{"formula": "CH3CHC adsorbed on Pt(111)", "xc": "rev-vdW-DF2", "shortest C-Pt distance (adsorbate C, surface Pt) [angstrom]": 1.98, "r_max(C–C), adsorbate-internal bonds [angstrom]": 1.50, "carbon–hydrogen bond length in the adsorbate [angstrom]": 1.10}